Computed values

Q: What does HSE06 on r2SCAN geometries give for a Zn atom (bonded to 4 O; 3.51 Å from the defect) at an O vacancy (charge +2; the missing O was bonded to 1 In and 2 Ga; nearest metals Ga at 2.4 Å, Zn at 2.7 Å, Ga at 2.7 Å, In at 2.8 Å and Zn at 2.8 Å) in a-InGaZnO4 model prepared by cooling at 3 K/ps (remark: such values missed their lab check; a learned potential made the glass)?
A: The quadrupole coupling C_Q of ⁶⁷Zn is -26.6 MHz.